Formula & Symmetry & Method & Formation energy from the elements [eV atom⁻¹] & measured \\
\hline
ZnPdBa2 & #38 & r²SCAN+rVV10 & -0.4 & - \\
OsTaTi4 & #12 & r2SCAN & -0.3 & - \\
Ba2TeF2 & I4/mmm & r2SCAN & -3.4 & - \\
Ti3CBi & #221 & r2SCAN & -0.4 & - \\
Ti3CN2 & #71 & r2SCAN & -1.7 & - \\
CdZr & #129 & r2SCAN & -0.1 & - \\
Zn3Ga2Se6 & Cm & HSE06 & -0.8 & - \\
Bi2O3 & #114 & r²SCAN+rVV10 & -1.3 & Bi2O3 (P21/c): formation enthalpy = -584 kJ/mol \\